Computed values

Ga2 La1 Pd1 Si1 (Imm2, no. 44) was studied in PET-MAD-S 1.6 (machine-learned potential) (remark: without LO-TO splitting), where its highest phonon wavenumber at q = 0 (without LO–TO splitting) equals 305 cm⁻¹.

Co2 Ni1 Pt6 (Fmmm, no. 69) was studied in GGA-PBEsol (remark: without LO-TO splitting), where its highest phonon wavenumber at q = 0 (without LO–TO splitting) equals 254 cm⁻¹.

Within GGA-PBEsol, Cu1 Mg6 Zn1 (I4/mmm, no. 139) (remark: without LO-TO splitting) is found to have a highest phonon wavenumber at q = 0 (without LO–TO splitting) of 258 cm⁻¹.

Al2 Ni1 Y1 (Cmmm, no. 65) was studied in GGA-PBEsol (remark: without LO-TO splitting), where its highest phonon wavenumber at q = 0 (without LO–TO splitting) equals 413 cm⁻¹.

Within GGA-PBEsol, Co1 Ga2 Ir1 (P4/mmm, no. 123) (remark: without LO-TO splitting) is found to have a highest phonon wavenumber at q = 0 (without LO–TO splitting) of 265 cm⁻¹.

Mo1 Nb3 W2 (P4mm, no. 99) was studied in GGA-PBEsol (remark: without LO-TO splitting), where its highest phonon wavenumber at q = 0 (without LO–TO splitting) equals 258 cm⁻¹.

As2 Ba1 Se6 Te2 (P$\bar{1}$, no. 2) was studied in PET-OMat-S (machine-learned potential) (remark: without LO-TO splitting), where its highest phonon wavenumber at q = 0 (without LO–TO splitting) equals 257 cm⁻¹.

Y2Se3 (C2/c) was studied in GGA-PBEsol (remark: without LO-TO splitting), where its highest phonon wavenumber at q = 0 (without LO–TO splitting) equals 228 cm⁻¹.

Sc1 Zn2 Zr1 (Fm$\bar{3}$m, no. 225) was studied in DFT-LDA (remark: without LO-TO splitting), where its highest phonon wavenumber at q = 0 (without LO–TO splitting) equals 238 cm⁻¹.

FrCuF3 (I4/mcm) was studied in PET-MAD-S 1.6 (machine-learned potential) (remark: without LO-TO splitting), where its highest phonon wavenumber at q = 0 (without LO–TO splitting) equals 534 cm⁻¹.

Al5 V1 (P6$_3$22, no. 182) was studied in MACE-MPA-0 (machine-learned potential) (remark: without LO-TO splitting), where its highest phonon wavenumber at q = 0 (without LO–TO splitting) equals 301 cm⁻¹.

Within r²SCAN, Ir1 O8 V2 W1 (Imm2, no. 44) (remark: doubtful; without LO-TO splitting) is found to have a highest phonon wavenumber at q = 0 (without LO–TO splitting) of 816 cm⁻¹.

MgZrPd2 (P4/mmm) was studied in GGA-PBEsol (remark: without LO-TO splitting), where its highest phonon wavenumber at q = 0 (without LO–TO splitting) equals 271 cm⁻¹.

Within SevenNet-l3i5 (machine-learned potential), HfTi2AlN (Cmcm) (remark: without LO-TO splitting) is found to have a highest phonon wavenumber at q = 0 (without LO–TO splitting) of 507 cm⁻¹.

Ge1 Te4 Ti1 (Cmc2$_1$, no. 36) was studied in SevenNet-0+D3(BJ) (machine-learned potential) (remark: without LO-TO splitting), where its highest phonon wavenumber at q = 0 (without LO–TO splitting) equals 190 cm⁻¹.

Within PET-MAD-S 1.6 (machine-learned potential), Ag5Cu (Cm) (remark: without LO-TO splitting) is found to have a highest phonon wavenumber at q = 0 (without LO–TO splitting) of 178 cm⁻¹.

C1 N1 P2 Ti4 (P$\bar{3}$m1, no. 164) was studied in GGA-PBEsol (remark: without LO-TO splitting), where its highest phonon wavenumber at q = 0 (without LO–TO splitting) equals 602 cm⁻¹.

Ir5 Ru4 (I4/mmm, no. 139) was studied in GGA-PBEsol (remark: without LO-TO splitting), where its highest phonon wavenumber at q = 0 (without LO–TO splitting) equals 243 cm⁻¹.

C4 Ti1 V1 Zr2 (R3m, no. 160) was studied in PET-MAD-S 1.6 (machine-learned potential) (remark: without LO-TO splitting), where its highest phonon wavenumber at q = 0 (without LO–TO splitting) equals 720 cm⁻¹.

Within rigid-ion Morse (force field), Al2 O6 Sr1 Ti1 (C2/c, no. 15) (remark: without LO-TO splitting) is found to have a highest phonon wavenumber at q = 0 (without LO–TO splitting) of 868 cm⁻¹.

Cs2PoAt6 (Fm-3m) was studied in GGA-PBEsol (remark: without LO-TO splitting), where its highest phonon wavenumber at q = 0 (without LO–TO splitting) equals 121 cm⁻¹.

Pb4 S1 Se3 (C2/m, no. 12) was studied in PET-MAD-S 1.6 (machine-learned potential) (remark: without LO-TO splitting), where its highest phonon wavenumber at q = 0 (without LO–TO splitting) equals 177 cm⁻¹.

Within PET-OMat-S (machine-learned potential), SrSiV2O8 (P-3) (remark: without LO-TO splitting) is found to have a highest phonon wavenumber at q = 0 (without LO–TO splitting) of 981 cm⁻¹.

Within GGA-PBEsol, As8 Ir1 Pd3 (R$\bar{3}$, no. 148) (remark: without LO-TO splitting) is found to have a highest phonon wavenumber at q = 0 (without LO–TO splitting) of 265 cm⁻¹.